r2SCAN meta-GGA run on Hf2N2O (100) (space group C2/m), 11.1 Å film finished: computed minimum direct energy gap = 2.612 eV